Q: What does DFT-r2SCAN give for Co at the (11-22)[1-100] symmetric tilt grain boundary in hcp Ru (one solute atom per 0.95 nm²) (remark: this method missed its lab check)?
A: The minimum segregation energy over all sites, relative to a substitutional site in bulk Ru (negative if bound) is -0.16 eV.